r²SCAN+rVV10//rev-vdW-DF2 predicts that the conversion of surface-bound O2 to 2 O adatoms on the Ru(0001) facet with an EtCp surface density of 1.9 per nm² (in-plane cell area 1.59 nm²) (remark: the same calculation in rev-vdW-DF2 missed its lab check on clean surfaces' barriers; no saddle, as the path falls straight to the products) has a maximum of the proposed path's energy profile (separately adsorbed products set to zero) of 3.66 eV.

optB88-vdW//rev-vdW-DF2 gives the dissociation of adsorbed CHC into adsorbed C2 and H on O-precovered Mo(110) (14.3 O atoms per nm²) (in-plane cell area 1.12 nm²) (remark: the same calculation in rev-vdW-DF2 missed its lab check on clean surfaces' barriers; the surface itself rearranges; the layer rearranges into a higher form than its reference, and a lower one may exist; an adsorbed atom has sunk below the surface; the search may have missed a lower arrangement of the layer; no saddle, and the path may rise further) a maximum of the proposed path's energy profile (separately adsorbed products set to zero) of 1.72 eV.